{"formula": "C₂₆H₂₀N₄O₁₈Tb₂", "sg": "P1̄, #2", "xc": "r2SCAN+rVV10", "B/G": 2.81, "compressional wave velocity [km s⁻¹]": 3.85, "transverse sound velocity [km s⁻¹]": 1.89, "average elastic wave velocity vm [km s⁻¹]": 2.12, "Debye temperature θD [K]": 294, "amorphous limit of the lattice thermal conductivity [W/(m K)]": 0.92}